Calculations on CsAgSiTe3 (Cmcm) with r²SCAN+rVV10 yield a volume of 38 Å^3/atom. With HSE06 hybrid DFT, we obtain for Pd7Se4 (P21212) a crystallographic density D_x of 9.21 g/cm^3 and a signed distance to the hull of all other phases (positive above) of 22 meV per atom. As measured, Pd7Se4 (P21212) has a density of 9.39 g/cm³ (annealed at 405 C). With r2SCAN meta-GGA, we obtain for Na2LiAlH6 (No. 14) a static relative permittivity ε_r screening a point charge of 10.3. Calculations on YZr2O5Cl (No. 14) with r²SCAN+rVV10 yield a crystallographic density D_x of 5.30 g/cm^3, a signed distance to the hull of all other phases (positive above) of 17 meV per atom and an atomization energy per atom of 7.23 eV atom⁻¹. Calculations on an oxygen interstitial defect (O_i) in Ti2Co3Si (No. 194) with r2SCAN meta-GGA yield a single-atom oxygen binding energy in the host of 2.02 eV and a ΔV on adding one O atom of 10.9 Å3. Calculations on LaMgGe (103) (No. 129) with r2SCAN meta-GGA yield a surface energy of 0.9 J m-2. Calculations on La5Tl2 (No. 62) with r2SCAN meta-GGA yield a crystallographic density D_x of 7.61 g/cm^3, a signed distance to the hull of all other phases (positive above) of 10 meV per atom, an atomization energy per atom of 3.77 eV atom⁻¹ and a density of states at the Fermi energy of 0.81 per eV per atom. With r2SCAN meta-GGA, we obtain for Li3In17N18 (Pm) a signed distance to the hull of all other phases (positive above) of 19 meV per atom. With r²SCAN, against HSE06's band edges, we obtain for phosphorus incorporated on the sulfur sublattice (PS) in LiAgSiS3 (No. 20) an acceptor ionization energy ΔE_A from the valence band edge of 1.39 eV and a distance of the deepest charge transition level from the closer band edge of 1.39 eV. Calculations on Ba2La2Sb3 (No. 82) with r2SCAN meta-GGA yield a volume of 37 Å^3/atom. With r2SCAN meta-GGA, we obtain for LuMgScTiO6 (No. 148) an incompressibility of 181 GPa. Calculations on Hf on Ga's site in Ga13As5O32 (P-1) with a hydrogen-like model (on r²SCAN+rVV10's band mass) (remark: a hydrogen-like estimate) yield a hafnium donor binding energy below the conduction band edge with the HSE06 hybrid functional of 0.03 eV and a deepest defect energy level above the VBM or below the CBM, whichever is closer (DFT-HSE06) of 0.03 eV. With r²SCAN+rVV10, we obtain for Lu2HfSnS6 (100) (No. 43) a VBM depth below vacuum of 4.9 eV. Calculations on BaIn3NbMo11S12 (No. 6) with r²SCAN+rVV10 yield a crystallographic density D_x of 5.88 g/cm^3, a signed distance to the hull of all other phases (positive above) of 80 meV per atom and an atomization energy per atom of 5.04 eV atom⁻¹. Calculations on the (11-22) surface of Ga2O3 (P63/mmc) with r2SCAN meta-GGA yield a surface energy of 1.4 J m-2. With r2SCAN meta-GGA, we obtain for Zr36IrAl17C18 (P-6m2) a crystallographic density D_x of 5.54 g/cm^3, a signed distance to the hull of all other phases (positive above) of 77 meV per atom, an atomization energy per atom of 6.43 eV atom⁻¹ and a density of states at the Fermi energy of 0.34 per eV per atom. Calculations on BeIn7V7O28(SO4) (P1) with r²SCANh yield a crystallographic density D_x of 4.55 g/cm^3 and a signed distance to the hull of all other phases (positive above) of 37 meV per atom. Calculations on Sr2Rh3 (010) (No. 64) (slab: large) with the study of adsorption in BEEF-vdW (on RPBE's structures) yield a σ_BEEF-vdW(ΔE_ads(H)) of 0.08 eV, a BEEF-vdW uncertainty in the adsorption energy of CH3 of 0.18 eV and a σ_BEEF-vdW(ΔE_ads(H) − ΔE_ads(CH3)) of 0.24 eV. Calculations on TiMoAl2Si2 (No. 22) with r2SCAN meta-GGA yield a volume of 15 Å^3/atom. With r²SCAN+rVV10, we obtain for WMo2Te6 (No. 63) a shear modulus μ of 31 GPa and a Young's modulus of 73 GPa. With r2SCAN meta-GGA, we obtain for InNb3O8 (010) (No. 63) (against: water) (remark: the crystal distorts in a learned potential) a semilocal ionization energy of 5.87 eV and a semi-local DFT electron affinity (EA) of 4.06 eV. With r²SCAN+rVV10, we obtain for ordered Ge0.25Si0.75C (No. 156) a volume of 11 Å^3/atom. With r2SCAN meta-GGA, we obtain for Fe7AlB6 (No. 38) a volume of 9 Å^3/atom. With r2SCAN meta-GGA, we obtain for Ag2ZnSiO4 (Pc) a crystallographic density D_x of 5.97 g/cm^3, a signed distance to the hull of all other phases (positive above) of 15 meV per atom and an atomization energy per atom of 4.51 eV atom⁻¹.